Simulation summary

At the r2SCAN meta-GGA level, an interstitial Pb in p-OSG (SiCOH), CH3/Si = 2/3 (q = +1 e, averaged over the simulation cells) (remark: the glass is a bond-switching model; a saddle is unconfirmed) shows a Bader charge of Pb at the transition state of migration of 0.84 e, a total magnetization at the diffusion saddle point of 1 μ_B, a NN distance of Pb (migration transition state, TS) of 2.56 Å and an E_strain(TS) of the amorphous host, migration of 0.63 eV.